DFT results

## Ra(AsF6)2 in P1
r2SCAN+rVV10 results
volume: 14.7 Å³/atom

## Hf3O3N2 in Cm, interstitial H, in the growth that favours it most
r2SCAN with HSE06 band edges results
remark: further charges may be stable
formation energy with Fermi level at valence band top (charge +1): -1.19 eV
formation energy with Fermi level at valence band top (charge -1): 4.45 eV

## B2 GdCd, (110)-oriented surface, GdCd-terminated, with GdCd beneath
r²SCAN results
tensile surface stress averaged over directions: 0.8 N/m

## cuspidine-type Pr4Ga2O9, N_O, site 4e at 0.07 0.75 0.89
r2SCAN with HSE06 band edges results
unpaired electrons (charge +3): 2
unpaired electrons (charge +2): 1
unpaired electrons (charge +1): 0.00
unpaired electrons (charge 0): 1
unpaired electrons (charge -1): 0.00

## Sc2(SeO3)(SeO4)(TeO3) in No. 14, (100)-oriented surface, terminated by a half-occupied layer of O, with a half-occupied layer of O and Te beneath
r²SCAN results
surface energy: 0.37 J/m2

## Sr2MgTeO6 in No. 12, Mg_Te, in the growth that favours it most
r2SCAN with HSE06 band edges results
remark: further charges may be stable
formation energy with Fermi level at valence band top (charge -1): 6.85 eV
formation energy with Fermi level at valence band top (charge -2): 8.78 eV
formation energy with Fermi level at valence band top (charge -3): 10.74 eV
formation energy with Fermi level at valence band top (charge -4): 13.59 eV

## CdZn4O5 (cadmium zinc oxide) in No. 119, N_O, site 4f at 0 0.5 0.06
r2SCAN with HSE06 band edges results
emission width at 300 K (hole capture at charge -1): 0.37 eV

## magnesium aluminate (MgAl2O4) in No. 63, F_O, site 4c at 0 0.45 0.25, in the growth that favours it most
r2SCAN with HSE06 band edges results
remark: further charges may be stable
formation energy with Fermi level in mid gap: -0.04 eV

## Ag2FeF6 in C2/m, (001) surface, ending in half a plane of Ag over 3 F
r²SCAN results
work function: 6.93 eV

## KSb2Se4 in No. 2, (10-1)-oriented surface, K-terminated, with Se beneath
r2SCAN+rVV10 results
surface energy: 0.24 J/m2

## Cu2CdGeS4 in I-42m, (103) surface, ending in Cu over S, from the bulk band edges
r²SCAN results
ionization energy: 5.18 eV

## indium titanate (In2TiO5) in No. 62, Al_Ti
r2SCAN with HSE06 band edges results
remark: further charges may be stable
transition level above valence band (+2/0): 0.89 eV
transition level below conduction band (+2/0): 2.80 eV
transition level above valence band (0/-1): 1.21 eV
transition level below conduction band (0/-1): 2.48 eV

## 4H-silicon carbide, Ti diffusing interstitially, doubly positive, unpaired electrons: 2
r²SCAN results
remark: this method missed its lab check
migration barrier (within the (0 0 1) plane): 3.00 eV

## clinopyroxene magnesium metagermanate in No. 15, V_Ge
r2SCAN with HSE06 band edges results
remark: further charges may be stable
emission width at 300 K (hole capture at charge -1): 0.75 eV

## IGZO (InGaZnO4) in No. 10, Zn_Ga-Hf_In associate, an ordered alloy
PBE0 results
transition level above valence band (+1/0): 0.76 eV

## Cu2InAlSe4 (copper indium aluminum selenide) in No. 82, Sn_In
r2SCAN with HSE06 band edges results
emission width at 300 K (hole capture at charge 0): 0.29 eV

## wolframite InTaO4 in P2/c, Ho on In's site, in the growth that favours it most
r2SCAN with HSE06 band edges results
formation energy with Fermi level at valence band top (charge 0): 0.30 eV

## beryllium oxide (BeO) in No. 136, Cu_Be
HSE06 results
remark: further charges may be stable
transition level above valence band (+1/0): 0.96 eV
transition level below conduction band (+1/0): 8.18 eV
transition level above valence band (0/-1): 4.14 eV
transition level below conduction band (0/-1): 5.00 eV
transition level above valence band (-1/-3): 8.45 eV
transition level below conduction band (-1/-3): 0.69 eV

## dittmarite-type KNiPO4·H2O, (010)-oriented surface, K-terminated, with O beneath, from the bulk band edges
r2SCAN+U results
electron affinity: 0.48 eV

## Ni20Ga3B6 (nickel gallium boride) in No. 225, dilute O_B
r²SCAN results
heat of solution at saturation: 4.12 eV
change of volume: 2.1 Å³ per solute atom

## La2SiO5 in P21/c, interstitial La
r2SCAN with HSE06 band edges results
zero phonon line (hole capture at charge +2): 4.38 eV
relaxation energy (hole capture at charge +2): 0.76 eV
mean phonon energy (hole capture at charge +2): 56 meV
lower bound on the Huang Rhys factor (hole capture at charge +2): 13.6
classical barrier to nonradiative capture (hole capture at charge +2): 4.27 eV
emission peak if radiative (hole capture at charge +2): 3.61 eV

## silica (SiO2) in No. 20, N_O, site 4b at 0 0.15 0.25, in the growth that favours it most
r2SCAN with HSE06 band edges results
formation energy with Fermi level at valence band top (charge +1): 1.27 eV
formation energy with Fermi level at valence band top (charge 0): 2.61 eV
formation energy with Fermi level at valence band top (charge -1): 6.33 eV

## Tl2Te3 in C2/c, (001) surface, ending in half a plane of Te over Te and Tl, from the bulk band edges
r2SCAN+rVV10 results
ionization energy: 4.81 eV

## FeTa3S6 in P6322, (0001) surface, ending in half a plane of Fe over 3 S
r²SCAN results
outer atoms move out from slab middle (Fe): -0.40 Å

## MgHfMoO6 (magnesium hafnium molybdenum oxide) in No. 102, V_O, site 4c at 0.21 0.21 0.17
DD-RSH-CAM results
remark: further charges may be stable
transition level above valence band (+2/+1): 2.78 eV
transition level below conduction band (+2/+1): 1.08 eV

## Sr3Ta4O12 (strontium tantalum oxide) in No. 204, (310)-oriented surface, terminated by a half-occupied layer of O, with 2 O and Sr2Ta2O2 beneath
r²SCAN results
work function: 3.04 eV

## zinc arsenate (Zn3(AsO4)2) in No. 14, (011)-oriented surface, terminated by O (out of AsO), with Zn, O, As (out of AsO) and O beneath, from the bulk band edges
HSE06 results
ionization energy: 9.03 eV

## zinc-blende boron nitride, Sb diffusing interstitially, triply positive
CCSD(T) embedded in RPA+ results
remark: r2SCAN's barrier changed by -0.38 eV from the smaller supercell to the larger, so it may not be converged in the cell's size; r2SCAN's value in the smaller cell, where this and the later corrections are taken, differs from the larger cell's by 0.35 eV; this method missed its lab check
migration barrier (in all three dimensions): 6.40 eV

## BaZnAsF in No. 129, Zn_Ba
r2SCAN with HSE06 band edges results
unpaired electrons (charge 0): 0.00
unpaired electrons (charge -1): 1
unpaired electrons (charge -2): 0.00

## chalcopyrite CuBSe2 in I-42d, (102) surface, ending in Se over Cu2B2Se2, from the bulk band edges
r²SCAN results
electron affinity: 3.31 eV

## CaLa2Mg3 intermetallic in No. 123, Cu in dilute solid solution
r²SCAN results
remark: it replaces Mg
heat of solution at saturation: 0.33 eV
change of volume: -18.6 Å³ per solute atom

## tetradymite (Bi2Te2S) in R-3m, interstitial H
DD-RSH-CAM results
transition level above valence band (+1/0): 0.65 eV
transition level below conduction band (+1/0): 0.00 eV